Calculated properties

When CdS (No. 186) is calculated with r²SCAN+rVV10, the F_vib(50 K) is 31 meV per atom, the F_vib(100 K) is 25 meV per atom, the F_vib(200 K) is 3 meV per atom, the F_vib(298 K) is -30 meV per atom, the F_vib(600 K) is -174 meV per atom and the F_vib(1000 K) is -424 meV per atom.
We ran r²SCAN+rVV10 on half-Heusler ThRhSb and found that its F_vib(50 K) is 21 meV per atom, its F_vib(100 K) is 15 meV per atom, its F_vib(200 K) is -11 meV per atom, its F_vib(298 K) is -49 meV per atom, its F_vib(600 K) is -208 meV per atom and its F_vib(1000 K) is -479 meV per atom.
When CsLa2CuTeS3 (Cmcm) is calculated with r²SCAN+rVV10, the F_vib(50 K) is 25 meV per atom, the F_vib(100 K) is 19 meV per atom, the F_vib(200 K) is -6 meV per atom, the F_vib(298 K) is -41 meV per atom, the F_vib(600 K) is -195 meV per atom and the F_vib(1000 K) is -457 meV per atom.
We ran r2SCAN meta-GGA on Mg2ScCr3Se8 (No. 166) and found that its F_vib(50 K) is 33 meV per atom, its F_vib(100 K) is 30 meV per atom, its F_vib(200 K) is 12 meV per atom, its F_vib(298 K) is -16 meV per atom, its F_vib(600 K) is -144 meV per atom and its F_vib(1000 K) is -374 meV per atom.
We ran r2SCAN meta-GGA on BiAu3O6 (No. 12) and found that its F_vib(50 K) is 58 meV per atom, its F_vib(100 K) is 55 meV per atom, its F_vib(200 K) is 41 meV per atom, its F_vib(298 K) is 19 meV per atom, its F_vib(600 K) is -85 meV per atom and its F_vib(1000 K) is -280 meV per atom.
When Zn2SnSiN4 (No. 82) is calculated with r2SCAN meta-GGA, the F_vib(50 K) is 79 meV per atom, the F_vib(100 K) is 78 meV per atom, the F_vib(200 K) is 71 meV per atom, the F_vib(298 K) is 56 meV per atom, the F_vib(600 K) is -20 meV per atom and the F_vib(1000 K) is -175 meV per atom.
When Ba2Ti4O9F2 (No. 12) is calculated with r2SCAN meta-GGA, the F_vib(50 K) is 63 meV per atom, the F_vib(100 K) is 61 meV per atom, the F_vib(200 K) is 52 meV per atom, the F_vib(298 K) is 35 meV per atom, the F_vib(600 K) is -55 meV per atom and the F_vib(1000 K) is -229 meV per atom.
We ran r2SCAN meta-GGA on Hf3Nb2Ga3 (No. 193) and found that its F_vib(50 K) is 29 meV per atom, its F_vib(100 K) is 25 meV per atom, its F_vib(200 K) is 6 meV per atom, its F_vib(298 K) is -25 meV per atom, its F_vib(600 K) is -161 meV per atom and its F_vib(1000 K) is -402 meV per atom.